Computed values

| Compound | Symmetry | Case | Theory | Theoretical direct band gap [eV] |
|---|---|---|---|---|
| Al₅PSb₄ | R3m | +1.5% (0001) biaxial strain, out-of-plane dimension fixed | DFT (LDA) | 0.241 |
| MgZn3Hg2Te6 | C2 | - | DFT-PBEsol | 0.621 |